Simulation summary

HSE06 ΔSCF on r2SCAN geometries gives an In atom (with a share of the trapped electrons; neighbours O at 2.10, 2.15 and 2.21 Å; nearest metal In at 3.07 Å; 2.59 Å from the defect) at interstitial H (charge -1; as a hydroxyl; nearest metals In at 2.6 Å, In at 2.6 Å, In at 2.9 Å, In at 3.2 Å and In at 3.5 Å) in amorphous indium gallium oxide with an atomic In:Ga ratio of 3:1 (remark: not checked against measurements; a learned potential made the glass; metals trap two of the electrons, and in HSE06 such forms are almost never as stable as charge +1; without the cell's charged background, about 0.2 eV higher per unit of positive charge) an In 3d core-level binding energy shift relative to the In average in the defect-free film of 0.11 eV.
LAK ΔSCF on r2SCAN geometries gives an In atom (with a share of the trapped electrons; neighbours O at 2.07, 2.17, 2.32 and 2.45 Å; nearest metal Ga at 2.96 Å; 1.64 Å from the defect) at an O vacancy (charge 0; the missing O was bonded to 3 In and 1 Ga; nearest metals In at 1.6 Å, In at 2.0 Å, Ga at 2.4 Å, In at 2.4 Å and In at 3.7 Å) in amorphous indium gallium oxide with an atomic In:Ga ratio of 1:1 (remark: not checked against measurements; a learned potential made the glass) an In 3d core-level binding energy shift relative to the In average in the defect-free film of -0.25 eV.
LAK ΔSCF on r2SCAN geometries predicts that the metal atom (of those within 4 Å) whose 1s level changes most at interstitial H (charge +1) in low-density amorphous InGaZnO₄ (5.53 g/cm³) (remark: not checked against measurements; a learned potential made the glass; without the cell's charged background, about 0.2 eV higher per unit of positive charge; some sites include a lasting rearrangement of the glass) has a lowest In 3d binding energy shift among 12 In sites with respect to the In average in the defect-free film of -0.30 eV, an In 3d BE shift vs. the defect-free film's In mean (highest of 12 sites occupied by In) of 0.72 eV and an avg. ΔBE(In 3d) (8 sites bonded to 5 O, vs. mean In BE of the defect-free film) of 0.39 eV.